Simulation summary

r²SCAN+rVV10 run on NaReN2(10-13) (P6_3/mmc) finished: specific surface energy = 2.18 J m-2
r2SCAN run on CsCl-type LuIr(211) finished: specific surface energy = 1.99 J m-2
r2SCAN run on tau7-Fe2Al3Si3(001), no spin finished: specific surface energy = 1.77 J m-2
r2SCAN run on Ni25Si9(11-20) (P-3), no spin finished: specific surface energy = 2.31 J m-2
r2SCAN run on ordered Ba2.5Sr0.5MgSi2O8(001) (C2), another cut (remark: may be polar) finished: specific surface energy = 1.85 J m-2
r2SCAN run on Pb4Pt3Sn5O24(201) (P2) finished: specific surface energy = 1.14 J m-2
r2SCAN run on InN (Pnnm), (100) surface finished: specific surface energy = 1.32 J m-2
r2SCAN run on Ni2AlSi(331) (Fm-3m), no spin finished: specific surface energy = 1.56 J m-2
r2SCAN run on Ti3Co4Sb3 (Imm2), (132) surface finished: specific surface energy = 1.50 J m-2
r2SCAN run on RbBa7Sc4Nb4O24(310) (P-43m) finished: specific surface energy = 1.24 J m-2
r2SCAN run on UCo2B2(114) (I4/mmm) finished: specific surface energy = 2.31 J m-2
r2SCAN run on SmRuGe(101) (Pnma) finished: specific surface energy = 1.08 J m-2
r2SCAN run on ordered Ge0.5Si0.5B3(010) (Imma) (remark: may be polar) finished: specific surface energy = 1.93 J m-2
r2SCAN run on Ti3Ag2N2(0001) (R-3m) finished: specific surface energy = 0.98 J m-2
r2SCAN run on Ba2SrLaRu2Nb2O12(101) (P4_2/nnm) finished: specific surface energy = 1.33 J m-2
r2SCAN run on Pt3CuBe4 (Im-3m), (100) surface finished: specific surface energy = 1.75 J m-2